{"compound": "fluorinated (-111) surface of monoclinic HfO2 with 18.3 F atoms per nm²", "system": "surface Hf atom (bonded to 4 F and 4 O; 2.2 Å below the adsorbate-free surface's top heavy atom) beside intact adsorbed WF6, adsorbed at a surface density of 0.76 × 10¹⁴ per cm²", "method": "PBEsol ΔSCF on r²SCAN+rVV10 geometries", "remark": "its lab check passed, but had no case like this; the surface is metastable, as it has a lower form; its calibration, in a metal, may not carry over; a bond of the surface opens; less sure for a transition metal in a compound", "core-level Hf 4f7/2 binding energy (from the vacuum level of the adsorbate-free surface, calibrated to one measured line) [eV]": 24.27}